Ag2CdSiS3Te(010) surface in Cm, thickness t = 7.9 Å; HSE06; surface energy: 0.3 J/m2
Mg3Rh3In in R-3m; SCAN+rVV10 (remark: doubtful: it includes the strain energy of another functional's geometry); formation energy: -0.6 eV/atom
MnCoGa2 in I4/mmm; r²SCAN (remark: doubtful: it relaxed to a cell whose proportions differ from the given one's by over 8%); density of states within about 0.4 eV of the Fermi level: 0.389 states/eV per atom; largest spin moment on one atom: 3.568 μB
Ti4SnN2O in Amm2; HSE06; volume: 12 Å³/atom
Ti3NTe in Cmcm; r²SCAN+SOC; density of states within about 0.4 eV of the Fermi level: 0.680 states/eV per atom
BaTeS3(001) surface in Pnma, thickness t = 16.5 Å; r²SCAN; electron affinity: 2.8 eV
LaNi2GeN in C2/c, neutral vacancy on the Ni sublattice (V(Ni)), 30-atom simulation cell; r²SCAN+rVV10; density of states within about 0.4 eV of the Fermi level: 0.605 states/eV per atom
ZnTa2N4 in I4_1/amd, Cu substitutional on Zn (Cu(Zn)), on 1 of 4 sublattice sites; HSE06; computed widest gap near the Fermi level: 0.311 eV; computed gap between filled and empty levels: 0.000 eV; net spin moment of the cell: 1 μB; largest spin moment on one atom: 0.456 μB
SrYAuSe3 in P2_1/m; PBEsol; elastic Debye temperature: 201.5 K
Ba2Co5Ge4 in C2/m; GAM; computed band gap: 0.0 eV
ordered Hf0.5Ti0.5Ni(100) surface in P2_1/m, thickness t = 14.2 Å; r²SCAN+rVV10; work function: 4.1 eV
MgTaNi2(110) surface in P4/mmm, thickness t = 8.7 Å; SG4; density of states within about 0.2 eV of the Fermi level: 0.592 states/eV per atom
Mg3HfAu4(110) surface in P4/mmm, thickness t = 6.9 Å; HSE06; work function: 4.0 eV
YIr2O6 in P-31m; MACE-MPA-0 (machine-learned potential) (remark: not the ground state; without LO-TO splitting); highest zone-center phonon frequency: 608 cm-1
ScCoGe in P-62m, (10-10) surface, 22.0 Å film; LDA; density of states within about 0.2 eV of the Fermi level: 0.726 states/eV per atom
Au4Ag7Sb in C2/m; PET-OMAD-S (machine-learned potential); bulk modulus: 118 GPa